Calculated properties

Compound  Symmetry  System  Theory  Remark  Substitution energy [eV]
Cs3Bi2Cl9  P321  Pb substituting for Bi, 1 in 4  DFT-PBEsol  -  0.93
LuCuAs2  P4/nmm  Au on the Cu site, substitution level 1/8  hybrid DFT (HSE06)  -  0.57
phi-AgIn2  I4/mcm  W on the In site, substitution level 1/16  DFT (r2SCAN)  -  3.52
TaIrCo4  F-43m  Fe on the Co site, substitution level 1/16  DFT (r2SCAN)  doubtful  -0.18